Calculated properties

We ran MS-PBEl on a (110)-oriented InFrO2 surface (I-42d, No. 122) (thickness t = 11.2 Å) and found that its ionization potential is 4.29 eV.
We ran v2-sregTM on ZnTi4N3 (P6_3/mmc, No. 194) and found that its density of states within about 0.4 eV of the Fermi level is 0.466 states/eV per atom.
We ran HSE on a (10-10)-oriented ZnCdMgSe3 surface (P6_3mc, No. 186) (thickness t = 7.2 Å) and found that its calculated band gap is 2.65 eV.
When Sn2MgSb2 (Cmc2_1, No. 36) is calculated with OFR2 (remark: doubtful: it includes the strain energy of another functional's geometry), the energy of formation is -0.02 eV per atom.
When the neutral Ta vacancy (site 3 of 3) in Mo3Ta3Hf2C8 (P1, No. 1) (32-atom supercell, elemental reference states) is calculated with r2SCAN+D3(BJ)-ATM, the defect formation energy is 4.29 eV.
When a (101)-oriented AlFe4Hf5 surface (P4/mmm, No. 123) (thickness t = 12.2 Å) is calculated with GGA-PBEsol, the surface energy is 2.63 J/m².
We ran GGA-PBEsol on CuNiCo6Al4 (I4/mmm) and found that its Poisson's ratio (Hill average) is 0.275, its longitudinal speed of sound in a polycrystal is 6.813 km/s, its transverse speed of sound in a polycrystal is 3.793 km/s and its elastic Debye temperature is 564.5 K.
When P substituting for Bi in Hf3Zr3ZnBi2 (P31m) (1 in 12) is calculated with BEEF-vdW (remark: doubtful: it includes the strain energy of another functional's geometry), the substitution energy is -1.60 eV.